DFT results

With transition-state theory on r2SCAN+rVV10 (no better than guessing on published processes), we obtain for the initial uptake of tricarbonyl(trimethylenemethane)ruthenium after the inhibitor hexafluoroacetylacetone (enol) (100 Pa; a full layer wherever it stays) on clean TiN(100) slab versus an a-Si<sub>3</sub>N<sub>4</sub> slab with mixed termination (4.3 NH<sub>2</sub> + 4.3 NH per nm²) (precursor partial pressure 10 Pa) (remark: this method missed its lab check on sticking probabilities; first steps on ideal surfaces, not a film's selectivity; one patch of a glass that a learned potential made; the slab has a lower form; this approach missed its lab check on selectivity; uptake on Si3N4 may be too low; uptake on TiN(100) may be too low) a log10 of the uptake rate on TiN(100) over that on Si3N4 (150 °C) of -21.2, a log10 of the uptake rate on TiN(100) over that on Si3N4 (250 °C) of -17.6 and a log10 of the uptake rate on TiN(100) over that on Si3N4 (350 °C) of -15.1.